DFT results

Calculations on MgNbBr6 [P-31c] with r²SCAN+rVV10 yield a cell volume per atom of 29.2 Å³ per atom. Calculations on the (100) surface of BaPdP2O7 [Pnma] with r²SCAN yield a surface formation energy of 0.79 J m⁻². With r²SCAN+rVV10, we obtain for CaPb<sub>2</sub> [C2/m] a cell volume per atom of 29.3 Å³ per atom. With r²SCAN+rVV10, we obtain for LiYCu2Sb2 [P-3m1] a magnetization M of 0.00 Bohr magnetons per atom. With RPBE, we obtain for the (001) surface of K2LiNbO4 [P21/c] (remark: relaxed again to a c axis 7% longer than its try's) an E<sub>ad</sub> of H using RPBE of 1.51 eV. Calculations on BaAs<sub>2</sub>O<sub>6</sub> [C2/c] with r²SCAN yield a self-trapped hole level depth of 2.42 eV and a hole self-trapping energy of 0.879 eV. With r²SCAN, we obtain for ordered Mg<sub>0.5</sub>Zn<sub>0.5</sub>Se<sub>0.5</sub>S<sub>0.5</sub> [P3m1] (anion: S) a hydrolysis reaction energy ΔE for H<sub>2</sub>S generation of -0.50 eV per H₂O. Calculations on Ca<sub>7</sub>ZnSn<sub>16</sub>O<sub>40</sub> [Fmm2] with HSE yield a bandgap calculated with spin–orbit coupling (SOC) of 3.25 eV, a mass density of 5.33 g/cm3 and a formation energy ΔE<sub>cp</sub> relative to the most competing phases of 81 meV/atom. Calculations on In<sub>24</sub>MoSi<sub>23</sub>O<sub>72</sub> [C2] with r²SCAN (remark: the magnetic order is undecided) yield a magnetization M of 0.02 Bohr magnetons per atom. Calculations on an O vacancy in yttrium zirconate [Fd-3m] with the study of a defect in HSE06 (with r²SCAN's lattice and size correction) yield a depth of the deepest anion vacancy level from the nearest band edge (HSE06) of 1.15 eV and a HSE06 donor ionization energy of 1.15 eV. With r²SCAN, we obtain for TbPt2Be2 [P4/nmm] a shear modulus μ of 31 GPa and a tensile modulus of 87 GPa. Calculations on a H interstitial defect in Mg<sub>2</sub>AsN<sub>3</sub> [Cmc2<sub>1</sub>] with the study of a defect (r²SCAN, against HSE06's band edges) yield an E<sub>form</sub> (mid-gap Fermi level, growth conditions favoring the defect) of 1.23 eV. Calculations on Ni7Si [Fm-3m] with r²SCAN yield a mass density of 8.71 g/cm3, a formation energy ΔE<sub>cp</sub> relative to the most competing phases of 20 meV/atom, a cohesive energy of 4.83 eV/atom and a D(E<sub>F</sub>) of 0.83 per eV per atom. With r²SCAN, we obtain for AgCuTiTe3 [C2/m] (remark: no self-trapped carrier was found) a stabilization energy due to electron self-trapping of 0.00 eV and an energy gain from electron self-localization on a metal or metalloid atom of 0.00 eV. With r²SCAN, we obtain for Ba<sub>2</sub>DySbO<sub>6</sub> [Fm-3m] an enthalpy of formation of -2.96 eV/atom. Calculations on the (001) facet of ThCr2Si2-type Co2SmSi2 (non-spin-polarized) with GGA-PBEsol yield a vacuum work function of 2.24 eV.